First-principles data

Calculations on YGaSe3 (P3m1, #156) with r²SCAN+rVV10 yield a calculated energy gap of 0.55 eV.

Calculations on Sc6S2Se2Te5 (C2/m) with HISS yield a calculated energy gap of 1.44 eV.

With HSE06, we obtain for ScPt2Zn3 (P6/mmm) (+0.5% biaxial strain in the (0001) plane) a calculated energy gap of 0.00 eV.

Calculations on SnSiS4 (I-4, #82) with LDA yield a calculated energy gap of 1.92 eV.

With HSE06, we obtain for Mn3ZnS2Te2 (Pm, #6) (+2.4% shear strain between [001] and [010]) a calculated energy gap of 2.15 eV.

With GW (G₀W₀@PBE), we obtain for Tl2Ga2S3Te (P3m1) (at 0.5 GPa) a calculated energy gap of 0.31 eV.

Calculations on VAu3 (P4/mmm, #123) (on the lattice of NbAu3) with HSE06 yield a calculated energy gap of 0.00 eV.

With HISS+SOC, we obtain for AuGeAs2 (C2/m) (at 20 GPa) a calculated energy gap of 0.00 eV.

With HSE06, we obtain for L12 FePt3 (Pm-3m, #221) (-1.6% biaxial strain in the (001) plane) (remark: not the ground state) a calculated energy gap of 0.00 eV.

Calculations on NbMo2Si6 (C222, #21) (+1% biaxial strain in the (001) plane) with HSE06 yield a calculated energy gap of 0.00 eV.

With PBEsol, we obtain for CaIrGaZn (R3m) a calculated energy gap of 0.00 eV.

Calculations on Hf2MgN (Cmcm, #63) (on the lattice of Hf2ZnN) with HSE06 yield a calculated energy gap of 0.00 eV.